Simulation summary

Ag2Te2Se [C2/m], (100) surface, 10.4 Å film / r2SCAN / electron work function 5.18 eV
Li₂PdI₆, substitutional Mg impurity at the Li site in a sheet, 1 in 8 / r2SCAN+rVV10 / electron work function 5.63 eV
La₂NiGa₆(110) surface [Fm3̄m], 12.5 Å film / v2-sregTM / electron work function 3.95 eV
Sc₂Te, (100)-oriented film, about 8 Å thick, with Hf for the outermost Sc / r2SCAN / electron work function 3.79 eV
V₂RhC(112̄0) surface [R3m], 5.7 Å film / r2SCAN / electron work function 4.13 eV
ZrAu₂Ga(110) surface [Fm3̄m], 7.0 Å film / r2SCAN+rVV10+SOC / electron work function 4.53 eV
Ir₂Co₃Ag(112̄0) surface [P3m1], 5.3 Å film / HSE06 / electron work function 4.52 eV
La₆In₂Sb(101̄0) surface [P6̄2m], 7.5 Å film / v2-sregTM / electron work function 3.16 eV
SrMnIrP₂(100) surface [I4̄m2], 7.9 Å film / mBEEF (remark: doubtful) / electron work function 3.88 eV
TaMoS₂Se₂, substitutional I impurity at the S site (next to 2 Mo and 1 Ta) in a sheet, 1 in 12 / PBEsol (remark: doubtful) / electron work function 5.51 eV
CrMnAl(100) surface [I4mm], 5.7 Å film / r2SCAN (remark: doubtful: the cell's symmetry or starting geometry may have kept it from a lower structure) / electron work function 4.45 eV
Ca₂Ag₆Zn(101̄0) surface [P3̄m1], 10.1 Å film / r2SCAN+D3(BJ)-ATM / electron work function 3.28 eV